[DFT-r2SCAN] LaAlTiO5 in C2/c, on the lattice of LaAlSiO5: onset of strong absorption (10 per μm) = 5.107 eV, reflectance at 589 nm = 12.99 %, refractive index at 589 nm = 2.127, extinction coefficient at 589 nm = 0.000, refractive index at 193 nm = 2.540, extinction coefficient at 193 nm = 0.895